Relaxed structures from a DFT study of a free-standing (010) film of 6 cation layers cut from brookite (Pbca) TiO2; indexed on a 9.2 × 5.4 × 5.1 Å cell, with 5 H2O taken up on each face per 47 Å² cell

They can include metastable forms, forms that only their symmetry keeps from distorting, and reference structures, such as a clean host or a free molecule. Many lattices were held, and may come from another functional. Learned potentials proposed many of the starting structures, and made any amorphous part.

A film (20 H, 58 O and 24 Ti atoms), relaxed in r2SCAN+rVV10:
102
Lattice="5.1229 0 0 0 9.1668 0 0 0 34.2" pbc="T T F"
O 2.829 7.029 7.017
H 2.328 6.247 7.314
H 1.145 0.577 7.412
H 2.375 7.774 7.451
H 0.72 4.597 7.559
H 4.197 6.959 7.762
O 2.564 2.406 8.146
O 1.209 0.065 8.225
H 3.52 2.538 8.2
H 2.157 3.343 8.199
O 1.433 4.706 8.197
O 5.109 6.956 8.207
H 0.337 7.894 8.214
O 4.127 4.647 9.447
O 3.564 0.085 9.506
H 4.34 0.684 9.584
H 3.368 5.264 9.555
Ti 1.798 1.141 9.729
O 0.199 2.099 9.74
Ti 0.745 5.757 9.716
O 2.339 6.638 9.831
Ti 4.446 3.302 10.839
O 2.776 2.433 10.89
O 4.892 7.001 10.928
Ti 3.255 7.89 10.852
O 0.972 4.459 11.039
O 1.547 9.035 11.016
O 3.503 4.511 12.193
O 4.162 9.084 12.209
O 0.179 2.494 12.441
Ti 1.87 3.428 12.465
O 2.377 7.1 12.473
Ti 0.68 7.993 12.499
Ti 4.392 1.18 13.542
Ti 3.274 5.755 13.545
O 2.735 2.127 13.618
O 4.94 6.71 13.633
O 0.94 0.108 13.811
O 1.615 4.688 13.812
O 3.499 0.098 14.926
O 4.178 4.677 14.923
O 0.173 2.113 15.147
Ti 1.842 1.198 15.213
Ti 0.712 5.779 15.221
O 2.379 6.692 15.157
O 2.737 2.479 16.338
Ti 4.409 3.408 16.261
O 4.938 7.063 16.338
Ti 3.265 7.995 16.262
O 1.613 9.083 16.545
O 0.936 4.498 16.55
O 3.497 4.498 17.65
O 4.175 9.083 17.655
O 0.176 2.479 17.862
Ti 1.848 3.407 17.939
O 2.377 7.063 17.861
Ti 0.704 7.995 17.938
Ti 4.404 1.197 18.987
Ti 3.275 5.779 18.979
O 4.942 6.691 19.043
O 2.735 2.113 19.053
O 0.938 0.098 19.274
O 1.618 4.677 19.277
O 3.503 0.108 20.388
O 4.178 4.688 20.389
O 0.176 2.127 20.582
O 2.381 6.71 20.567
Ti 1.832 1.18 20.658
Ti 0.714 5.754 20.655
Ti 4.434 3.428 21.734
O 4.941 7.1 21.727
Ti 3.244 7.993 21.701
O 2.742 2.494 21.758
O 0.944 4.511 22.007
O 1.603 9.085 21.991
O 3.536 4.458 23.161
O 4.111 9.035 23.184
O 0.217 2.433 23.31
O 2.333 7.001 23.272
Ti 0.696 7.89 23.348
Ti 1.888 3.302 23.361
O 4.902 6.638 24.369
Ti 4.363 1.141 24.471
O 2.763 2.099 24.46
Ti 3.309 5.757 24.485
H 1.782 0.684 24.617
H 0.809 5.264 24.646
O 1.005 0.085 24.695
O 1.568 4.647 24.753
O 3.773 0.066 25.976
H 0.96 2.54 26.001
H 4.72 3.344 26.002
O 3.997 4.707 26.004
O 2.549 6.958 25.993
H 2.902 7.895 25.985
O 0.004 2.408 26.055
H 1.637 6.963 26.437
H 3.284 4.6 26.644
H 4.939 7.786 26.747
H 3.706 0.58 26.788
H 4.89 6.26 26.889
O 0.27 7.042 27.183

A film (20 H, 58 O and 24 Ti atoms), relaxed in r2SCAN+rVV10:
102
Lattice="5.1229 0 0 0 9.1668 0 0 0 34.2" pbc="T T F"
O 2.832 7.031 7.022
H 2.33 6.249 7.317
H 1.144 0.575 7.419
H 2.378 7.776 7.456
H 0.722 4.595 7.563
H 4.199 6.958 7.768
O 2.566 2.404 8.15
O 1.212 0.062 8.231
H 3.522 2.536 8.203
H 2.159 3.341 8.202
O 1.436 4.704 8.201
O 5.11 6.954 8.214
H 0.339 7.892 8.221
O 3.567 0.083 9.511
O 4.13 4.644 9.451
H 4.344 0.682 9.589
H 3.371 5.261 9.558
Ti 1.801 1.138 9.734
O 0.202 2.096 9.744
Ti 0.748 5.754 9.721
O 2.342 6.635 9.835
Ti 4.45 3.299 10.843
O 2.779 2.43 10.894
O 4.894 6.997 10.933
Ti 3.258 7.887 10.857
O 0.975 4.455 11.043
O 1.55 9.032 11.02
O 3.506 4.508 12.196
O 4.165 9.081 12.212
O 0.183 2.491 12.445
Ti 1.874 3.425 12.468
O 2.38 7.096 12.477
Ti 0.683 7.988 12.503
Ti 4.397 1.177 13.544
Ti 3.277 5.752 13.549
O 2.739 2.123 13.62
O 4.943 6.706 13.636
O 0.944 0.104 13.814
O 1.618 4.684 13.814
O 3.502 0.094 14.927
O 4.182 4.673 14.925
O 0.176 2.109 15.148
Ti 1.845 1.194 15.214
Ti 0.715 5.772 15.224
O 2.381 6.688 15.159
O 2.739 2.476 16.336
Ti 4.413 3.403 16.263
O 4.939 7.057 16.342
Ti 3.269 7.991 16.261
O 1.617 9.08 16.547
O 0.939 4.492 16.55
O 3.501 4.494 17.649
O 4.18 9.077 17.655
O 0.178 2.472 17.861
Ti 1.851 3.397 17.939
O 2.379 7.06 17.86
Ti 0.704 7.995 17.937
Ti 4.404 1.191 18.993
O 2.736 2.101 19.042
Ti 3.274 5.782 18.969
O 4.946 6.691 19.051
O 0.94 0.089 19.279
O 1.622 4.673 19.273
O 3.501 0.098 20.391
O 4.176 4.69 20.381
O 0.176 2.123 20.572
Ti 0.731 5.758 20.648
O 2.382 6.706 20.566
Ti 1.836 1.167 20.663
O 2.747 2.506 21.718
Ti 4.432 3.441 21.703
Ti 3.244 7.992 21.726
O 4.942 7.068 21.754
O 0.95 4.496 21.995
O 1.612 9.085 22.012
O 3.544 4.426 23.191
O 4.141 9.015 23.161
O 0.228 2.403 23.266
Ti 1.941 3.332 23.346
O 2.335 6.988 23.272
Ti 0.685 7.85 23.356
Ti 4.429 1.222 24.364
O 2.781 2.021 24.374
O 4.921 6.65 24.457
H 1.742 0.664 24.648
H 0.763 5.212 24.646
Ti 3.3 5.772 24.58
O 1.547 4.625 24.712
O 0.975 0.051 24.75
O 5.071 2.274 26.019
H 4.713 3.221 26.006
O 3.946 4.563 25.975
O 2.599 6.903 25.982
H 3.201 8.289 25.984
O 3.663 0.04 26.058
H 1.641 6.973 26.058
H 0.87 2.314 26.434
H 4.434 9.07 26.62
H 2.67 3.231 26.703
H 4.012 5.039 26.809
H 2.78 1.725 26.936
O 2.241 2.494 27.178

A film (20 H, 58 O and 24 Ti atoms), relaxed in r2SCAN+rVV10:
102
Lattice="5.1229 0 0 0 9.1668 0 0 0 34.2" pbc="T T F"
O 2.832 7.032 7.022
H 2.33 6.249 7.318
H 1.147 0.578 7.419
H 2.377 7.776 7.457
H 0.721 4.598 7.563
H 4.199 6.96 7.768
O 1.212 0.065 8.231
O 2.567 2.407 8.15
H 3.523 2.539 8.204
H 2.16 3.344 8.203
O 1.435 4.707 8.201
O 5.11 6.958 8.214
H 0.339 7.896 8.221
O 3.568 0.086 9.511
O 4.13 4.647 9.451
H 4.344 0.686 9.59
H 3.371 5.265 9.559
Ti 1.802 1.141 9.734
O 0.203 2.1 9.744
Ti 0.748 5.758 9.721
O 2.342 6.638 9.835
Ti 4.45 3.302 10.843
O 2.78 2.434 10.895
O 4.895 7.001 10.934
Ti 3.258 7.89 10.857
O 0.976 4.459 11.043
O 1.551 9.035 11.021
O 3.507 4.511 12.197
O 4.166 9.084 12.213
O 0.183 2.494 12.445
Ti 1.875 3.428 12.469
O 2.381 7.099 12.478
Ti 0.684 7.992 12.504
Ti 4.397 1.18 13.545
Ti 3.278 5.755 13.55
O 2.739 2.126 13.622
O 4.944 6.71 13.638
O 0.944 0.107 13.815
O 1.619 4.687 13.815
O 3.503 0.097 14.929
O 4.183 4.676 14.927
Ti 1.845 1.197 15.216
O 0.177 2.112 15.151
Ti 0.716 5.776 15.226
O 2.383 6.691 15.161
O 2.741 2.479 16.338
Ti 4.414 3.407 16.266
O 4.94 7.059 16.345
Ti 3.27 7.995 16.262
O 1.619 9.082 16.549
O 0.941 4.495 16.552
O 3.503 4.497 17.653
O 4.182 9.081 17.656
O 0.18 2.477 17.866
Ti 1.853 3.401 17.943
O 2.38 7.063 17.863
Ti 0.705 7.996 17.94
Ti 4.405 1.194 18.994
O 2.738 2.106 19.046
Ti 3.275 5.785 18.973
O 4.948 6.692 19.057
O 0.94 0.093 19.28
O 1.623 4.674 19.278
O 3.501 0.096 20.383
O 4.177 4.688 20.388
O 0.175 2.123 20.588
O 2.383 6.704 20.57
Ti 1.837 1.167 20.667
Ti 0.732 5.758 20.658
O 2.751 2.499 21.73
Ti 4.431 3.443 21.71
Ti 3.249 7.997 21.722
O 4.945 7.063 21.759
O 0.948 4.493 22.006
O 1.62 9.088 22.011
O 4.154 9.036 23.133
O 3.52 4.438 23.194
O 0.221 2.426 23.307
O 2.348 6.996 23.278
Ti 1.935 3.325 23.353
Ti 0.686 7.847 23.368
Ti 4.419 1.204 24.368
O 2.776 1.992 24.373
O 4.879 6.738 24.475
H 1.736 0.673 24.643
Ti 3.309 5.799 24.564
O 0.975 0.051 24.757
O 1.616 4.558 24.788
H 0.732 4.762 25.159
O 4.178 4.61 25.923
O 2.57 6.839 26.005
H 1.607 6.887 26.037
H 3.17 8.259 25.979
O 3.647 9.162 26.05
O 5.035 2.217 26.072
H 4.705 3.174 26.053
H 0.836 2.243 26.472
H 2.615 3.199 26.637
H 4.434 8.995 26.581
H 4.155 5.051 26.779
H 2.799 1.72 26.951
O 2.244 2.482 27.178

A film (20 H, 58 O and 24 Ti atoms), relaxed in r2SCAN+rVV10:
102
Lattice="5.1229 0 0 0 9.1668 0 0 0 35.2" pbc="T T F"
O 2.831 7.022 7.022
H 2.329 6.241 7.32
H 1.146 0.571 7.415
H 2.377 7.768 7.454
H 0.722 4.59 7.562
H 4.198 6.95 7.768
O 1.212 0.057 8.227
O 2.566 2.398 8.15
H 3.522 2.53 8.204
H 2.159 3.335 8.203
O 1.435 4.698 8.201
O 5.11 6.948 8.213
H 0.338 7.885 8.218
O 3.566 0.076 9.511
O 4.128 4.637 9.451
H 4.342 0.676 9.589
H 3.369 5.255 9.559
Ti 1.8 1.131 9.732
O 0.201 2.089 9.744
Ti 0.746 5.747 9.721
O 2.34 6.629 9.835
Ti 4.449 3.292 10.844
O 2.778 2.423 10.894
O 4.893 6.99 10.933
Ti 3.256 7.88 10.857
O 0.974 4.448 11.043
O 1.548 9.025 11.019
O 3.505 4.501 12.197
O 4.164 9.075 12.213
O 0.181 2.483 12.446
Ti 1.872 3.416 12.469
O 2.378 7.089 12.477
Ti 0.681 7.983 12.503
Ti 4.394 1.169 13.548
Ti 3.275 5.744 13.549
O 2.737 2.117 13.623
O 4.94 6.7 13.637
O 0.942 0.097 13.815
O 1.615 4.677 13.815
O 3.499 0.086 14.929
O 4.179 4.666 14.927
Ti 1.843 1.186 15.217
O 0.174 2.102 15.152
Ti 0.713 5.766 15.223
O 2.38 6.68 15.161
O 2.738 2.469 16.341
Ti 4.409 3.397 16.266
O 4.94 7.051 16.344
Ti 3.267 7.982 16.266
O 1.616 9.071 16.549
O 0.937 4.488 16.554
O 3.498 4.488 17.655
O 4.178 9.073 17.653
O 0.177 2.469 17.863
Ti 1.85 3.402 17.942
O 2.379 7.053 17.867
Ti 0.707 7.98 17.938
Ti 4.403 1.186 18.982
Ti 3.275 5.767 18.994
O 2.735 2.105 19.054
O 4.944 6.683 19.051
O 0.936 0.086 19.277
O 1.618 4.667 19.281
O 3.498 0.095 20.378
O 4.182 4.676 20.392
O 0.177 2.117 20.577
O 2.38 6.699 20.574
Ti 1.831 1.164 20.651
Ti 0.72 5.756 20.658
Ti 4.44 3.41 21.733
O 4.94 7.081 21.74
Ti 3.251 8.006 21.717
O 2.747 2.48 21.761
O 0.951 4.5 22.011
O 1.608 9.082 22
O 4.136 9.043 23.145
O 3.54 4.453 23.155
O 0.227 2.422 23.301
Ti 1.874 3.289 23.336
O 2.332 7.003 23.278
Ti 0.672 7.896 23.354
Ti 3.302 5.762 24.447
O 4.906 6.637 24.4
Ti 4.327 1.133 24.522
O 2.748 2.074 24.474
H 1.745 0.69 24.633
O 0.984 0.073 24.725
H 0.814 5.241 24.653
O 1.58 4.632 24.753
H 1.022 2.533 25.909
O 3.759 0.045 25.951
O 0.069 2.41 26.027
H 4.788 3.338 25.981
O 3.985 4.713 26.005
O 2.506 6.954 25.988
H 2.817 7.906 25.959
H 1.606 6.912 26.397
H 4.477 8.762 26.421
H 3.206 4.455 26.51
H 4.763 6.059 26.852
O 0.165 6.801 27.246
H 0.259 6.591 28.178

A film (20 H, 58 O and 24 Ti atoms), relaxed in r2SCAN+rVV10:
102
Lattice="5.1229 0 0 0 9.1668 0 0 0 34.2" pbc="T T F"
O 4.853 2.449 7.003
H 0.233 1.667 7.3
H 0.184 3.194 7.436
H 1.417 5.161 7.397
H 1.841 0.017 7.539
H 3.486 2.376 7.749
O 5.119 6.99 8.129
O 1.128 0.122 8.18
O 2.574 2.372 8.193
H 2.223 3.31 8.199
O 1.35 4.647 8.208
H 4.164 7.123 8.182
H 0.405 7.927 8.181
O 3.557 0.063 9.432
H 4.316 0.681 9.54
O 4.119 4.667 9.489
H 3.342 5.265 9.567
Ti 1.815 1.171 9.701
Ti 0.761 5.723 9.712
O 2.361 6.681 9.722
O 0.222 2.053 9.816
Ti 4.429 3.305 10.837
Ti 3.235 7.883 10.821
O 2.792 2.416 10.913
O 4.906 7.014 10.874
O 1.012 4.45 10.999
O 1.587 9.039 11.022
O 3.52 4.499 12.192
O 4.179 9.092 12.177
O 2.38 7.075 12.425
O 0.183 2.514 12.458
Ti 1.881 3.408 12.482
Ti 0.689 8.008 12.45
Ti 4.409 1.169 13.527
Ti 3.289 5.762 13.527
O 2.743 2.125 13.617
O 4.947 6.708 13.602
O 0.946 0.102 13.794
O 1.62 4.689 13.796
O 3.505 0.092 14.907
O 4.185 4.677 14.909
O 0.181 2.105 15.142
O 2.387 6.694 15.13
Ti 1.848 1.191 15.206
Ti 0.718 5.778 15.198
Ti 4.419 3.408 16.245
Ti 3.275 7.989 16.243
O 2.746 2.474 16.326
O 4.946 7.061 16.319
O 0.945 4.497 16.53
O 1.624 9.078 16.533
O 3.506 4.495 17.633
O 4.185 9.08 17.636
O 2.385 7.058 17.842
O 0.184 2.479 17.851
Ti 1.857 3.404 17.921
Ti 0.712 7.991 17.926
Ti 4.412 1.192 18.968
O 2.742 2.111 19.037
Ti 3.281 5.779 18.961
O 4.95 6.687 19.027
O 0.943 0.094 19.26
O 1.626 4.673 19.26
O 3.506 0.104 20.366
O 4.184 4.682 20.369
Ti 1.843 1.184 20.645
O 0.178 2.119 20.573
Ti 0.729 5.746 20.641
O 2.389 6.704 20.55
O 2.737 2.5 21.737
Ti 4.431 3.425 21.706
O 4.951 7.09 21.71
Ti 3.257 7.995 21.686
O 0.945 4.501 21.994
O 1.618 9.088 21.984
O 3.539 4.448 23.145
O 4.139 9.03 23.144
O 0.212 2.436 23.308
O 2.348 7.001 23.252
Ti 0.702 7.887 23.324
Ti 1.886 3.305 23.371
Ti 4.379 1.154 24.435
O 2.766 2.05 24.398
O 4.922 6.635 24.359
Ti 3.326 5.755 24.454
H 1.734 0.707 24.598
H 0.827 5.294 24.627
O 0.989 0.067 24.708
O 1.585 4.671 24.728
H 2.953 7.897 25.934
O 3.768 0.143 26.018
O 0.064 2.432 25.983
H 4.783 3.372 25.975
O 4.005 4.705 25.982
O 2.579 6.972 25.97
H 1.668 7.004 26.404
H 3.062 0.62 26.47
H 3.236 4.512 26.532
H 4.985 2.033 26.835
H 4.887 6.304 26.893
H 4.924 7.838 26.853
O 0.286 7.069 27.197
